First-principles data

crystal  space group  case  theory  remark  formation energy [eV]
C8 Nb3 Ta4 V1  P2/m, No. 10  neutral antisite vanadium on the Nb sublattice (site 1 of 2), supercell size: 32 atoms, reference: pure elements  DFT (PBEsol)  -  0.52
Ba1 Br2 H1  P2/m, No. 10  neutral V_{Br} (14-fold site), supercell size: 32 atoms, reference: pure elements  DFT (r2SCAN)  -  4.44
Bi1 Se3 Te4 Y8  R3̄m, No. 166  neutral Seᵢ, supercell size: 32 atoms, reference: pure elements  r2SCAN+D3(BJ)-ATM  doubtful: it includes the strain energy of another functional's geometry  0.54
Ti3Ir4In  P4/mmm  neutral In vacancy, 32-atom cell, from the pure elements  optB88-vdW  doubtful: it includes the strain energy of another functional's geometry  1.18